{"formula": "hydroxylated monoclinic HfO2(-111), with 2.3 terminal OH and 2.3 bridging OH per nm²", "case": "surface O atom (bonded to H and Hf, and to In of the adsorbate; 0.1 Å above the adsorbate-free surface's top heavy atom) beside intact adsorbed InMe3, coverage 0.76 per nm²", "xc": "r²SCAN+rVV10", "bond length d(O-H) [Å]": 0.96, "bond length d(O-Hf) [Å]": 2.08, "O(surface)-In(adsorbate) bond distance [Å]": 2.22}